DFT results

1. Ga$_4$N$_3$P (space group R3m): WC electronic density of states near the Fermi level (within about 0.2 eV) 0.068 states/eV per atom